Computed values

compound; symmetry; case; functional; remark; specific surface energy [J m⁻²]
IrCo4Al5; P4/mmm; (101)-oriented surface, 11.2 Å film; r2SCAN meta-GGA; -; 2.6
AlGeP; P3m1; (11-20)-oriented surface, 3.9 Å film; TM; doubtful: it includes the strain energy of another functional's geometry; 0.9
La2Sc3; R-3m; (11-20)-oriented surface, 3.4 Å film; r2SCAN+SOC; doubtful: it includes the strain energy of another functional's geometry; 1.1
Sr2CoOsO6; I4/m; (100)-oriented surface, 5.5 Å film; DFT (PBEsol); doubtful; 1.0
Y3Co2Sn3; C2/m; (010)-oriented surface, 4.3 Å film; AM05; doubtful: it includes the strain energy of another functional's geometry; 1.5
Pd5Te; C2/m; (010)-oriented surface, 11.9 Å film; r2SCAN+SOC; doubtful: it includes the strain energy of another functional's geometry; 1.5
CoPdNi; C2/m; (100)-oriented surface, 21.3 Å film; HISS; doubtful: it includes the strain energy of another functional's geometry; 1.3
BaSnO3; R-3; (11-20)-oriented surface, 8.5 Å film; r2SCAN+D3(BJ); -; 0.9
HfGe2; P6_222; (0001)-oriented surface, 16.3 Å film; HSEsol; doubtful: it includes the strain energy of another functional's geometry; 1.9
Ca8PtIn2; C2/m; (001) surface, 20.2 Å film; DFT (PBEsol); -; 0.8
NbRhNi; Amm2; (100)-oriented surface, 13.5 Å film; HSE06 hybrid DFT; doubtful: it includes the strain energy of another functional's geometry; 2.5
MgCd2S3; P-3m1; (10-10)-oriented surface, 13.1 Å film; PET-MAD-S 1.6+D3(BJ) (machine-learned potential); -; 1.3